Computed values

Calculations on the (100) Al4NiZn surface [I422, tetragonal] (6.0 Å film) with MACE-MPA-0 (machine-learned potential) yield a surface energy of 0.98 J/m².
With PBE, we obtain for the (001) N3Ti2Zr surface [Immm, orthorhombic] (18.6 Å film) a surface energy of 2.74 J/m².
With PET-MAD-S 1.6 (machine-learned potential), we obtain for the (11-20) ordered Mg0.5Cd0.5Se surface [R3m, rhombohedral] (4.3 Å film) a surface energy of 0.38 J/m².
Calculations on the (100) surface of Cd2Hg3Se2Te3 [Imm2] (9.0 Å film) with PBE (remark: doubtful: it includes the strain energy of another functional's geometry) yield a surface energy of 0.12 J/m².
With PBEsol, we obtain for the (11-20) ordered Sc0.25In0.25Al0.5N surface [P3m1, trigonal] (6.6 Å film) a surface energy of 1.57 J/m².
Calculations on the (0001) tantalum digermanide surface [P6222, hexagonal] (11.2 Å film) with AM05 (remark: doubtful: it includes the strain energy of another functional's geometry) yield a surface energy of 2.05 J/m².
With SevenNet-l3i5 (machine-learned potential), we obtain for the (11-20) As2AuCo surface [P-3m1, trigonal] (3.8 Å film) a surface energy of 0.64 J/m².
With PBEsol, we obtain for the (11-20) surface of Al3PAs2 [P3m1] (5.9 Å film) a surface energy of 0.91 J/m².
With MACE-MPA-0 (machine-learned potential), we obtain for the (010) surface of InSb [Pmmn] (14.6 Å film) a surface energy of 0.27 J/m².
Calculations on the (010) ordered CuIn0.5Al0.5O2 surface [C2/m, monoclinic] (4.6 Å film) with PBE yield a surface energy of 0.91 J/m².
With LDA, we obtain for the (110) surface of TiCu [P4/mmm] (5.6 Å film) a surface energy of 2.07 J/m².
Calculations on the (11-20) BrCrLiP surface [P3m1, trigonal] (7.0 Å film) with SevenNet-l3i5 (machine-learned potential) yield a surface energy of 0.55 J/m².
Calculations on the (11-20) O3-NaO2Ti surface [R-3m, rhombohedral] (7.5 Å film) with PBE yield a surface energy of 0.99 J/m².
Calculations on the (11-20) surface of InGaAlAs3 [P3m1] (6.2 Å film) with SevenNet-0 (machine-learned potential) yield a surface energy of 0.47 J/m².
With LDA, we obtain for the (110) surface of CoNiGeSi [Pmm2] (4.4 Å film) (remark: doubtful: it includes the strain energy of another functional's geometry) a surface energy of 1.47 J/m².
With PBE, we obtain for the (11-20) AuPd surface [P-6m2, hexagonal] (5.6 Å film) (remark: doubtful: it includes the strain energy of another functional's geometry) a surface energy of 1.25 J/m².